Hf2ZrSnSe6S2 (C2) / r²SCAN+rVV10 / density of states within about 0.4 eV of the Fermi level 0.162 states/eV per atom / highest zone-centre vibration of the computed cell 297.7 cm⁻¹ / energy of mixing from Hf2ZrSnSe8 and Hf2ZrSnS8 in the C2/m structure 3.777 meV/atom
Ir3Fe (P4/mmm) / OFR2 / density of states within about 0.4 eV of the Fermi level 1.023 states/eV per atom / largest spin moment on one atom 2.711 μB
BiCu2Ag2Sb (P-4m2) / HSE06 hybrid DFT / density of states within about 0.4 eV of the Fermi level 0.323 states/eV per atom / highest zone-centre vibration of the computed cell 176.8 cm⁻¹ / energy of mixing from AgCuSb and AgCuBi in the F-43m structure -0.566 meV/atom
InCd3Rh2 (Fmmm) / DFT (PBEsol) / density of states within about 0.4 eV of the Fermi level 0.364 states/eV per atom / shear modulus (Hill average) 49.47 GPa / Young's modulus (Hill average) 128.5 GPa / highest zone-centre vibration of the computed cell 239.3 cm⁻¹ / energy of mixing from RhIn2 and RhCd2 in the I4/mcm structure -40.18 meV/atom / Poisson's ratio (Hill average) 0.299
TiAl3 (Fmmm) / BEEF-vdW / density of states within about 0.4 eV of the Fermi level 0.474 states/eV per atom
ZrSiTe (zirconium silicon telluride) (P4/nmm) / rVV10 / density of states within about 0.4 eV of the Fermi level 0.252 states/eV per atom / highest zone-centre vibration of the computed cell 323.3 cm⁻¹
Ni9Fe2Sn (Immm) / DFT (PBEsol) / density of states within about 0.4 eV of the Fermi level 1.050 states/eV per atom / spin polarisation near the Fermi level -35.75 % / shear modulus (Hill average) 87.90 GPa / Young's modulus (Hill average) 231.1 GPa / highest zone-centre vibration of the computed cell 286.2 cm⁻¹ / largest spin moment on one atom 2.742 μB
B2Al4N3As3 (P3m1) / optB88-vdW / density of states within about 0.4 eV of the Fermi level 0.189 states/eV per atom
ordered PbGe1.5Si1.5 (Pm) / AM05 / density of states within about 0.4 eV of the Fermi level 0.143 states/eV per atom
HgZn2Ge3As6 (C2) / DFT (PBEsol) / density of states within about 0.4 eV of the Fermi level 0.144 states/eV per atom / shear modulus (Hill average) 30.33 GPa / Young's modulus (Hill average) 78.75 GPa / Poisson's ratio (Hill average) 0.298 / longitudinal speed of sound in a polycrystal 4.218 km/s / transverse speed of sound in a polycrystal 2.261 km/s
Pd8V3Nb (C2/m) / r2SCAN meta-GGA / density of states within about 0.4 eV of the Fermi level 0.763 states/eV per atom / shear modulus (Hill average) 79.26 GPa / Young's modulus (Hill average) 211.4 GPa / Poisson's ratio (Hill average) 0.334 / longitudinal speed of sound in a polycrystal 5.505 km/s / transverse speed of sound in a polycrystal 2.751 km/s
CdHgO2 (P4/mmm) / r2SCAN meta-GGA / density of states within about 0.4 eV of the Fermi level 0.178 states/eV per atom / highest zone-centre vibration of the computed cell 365.0 cm⁻¹ / energy of mixing from CdO and HgO in the Fm-3m structure 9.777 meV/atom
WV (Pm-3m) / PBEsol+SOC / density of states within about 0.4 eV of the Fermi level 0.893 states/eV per atom
GaAu2Ca2 (C2/m) / DFT (PBEsol) / density of states within about 0.4 eV of the Fermi level 0.484 states/eV per atom / highest zone-centre vibration of the computed cell 204.4 cm⁻¹
AlVTi2C2 (P3m1) / HSE06 hybrid DFT / density of states within about 0.4 eV of the Fermi level 0.272 states/eV per atom
Pt3S2O2Te2 (Cm) / DFT (PBEsol) / density of states within about 0.4 eV of the Fermi level 0.216 states/eV per atom / shear modulus (Hill average) 39.32 GPa / Young's modulus (Hill average) 100.8 GPa / highest zone-centre vibration of the computed cell 401.5 cm⁻¹ / Poisson's ratio (Hill average) 0.281 / longitudinal speed of sound in a polycrystal 3.554 km/s